the formation of [Sn(C₆H₆O₇)(OH)₂(H₂O)₂] from [Sn(OH)₄(H₂O)₂] and C₆H₈O₇ in aqueous solution with release of 2 H₂O (ligand, in any protonation state: citrate) was studied in PBE0-D3(BJ)/SMD//B3LYP-D4 with 12 explicit outer waters (remark: not checked against measurements, and ωB97M-V/SMD's mean absolute error on binding constants is 1.8 log units), where its log10 of the equilibrium constant at 25 °C equals 7.0.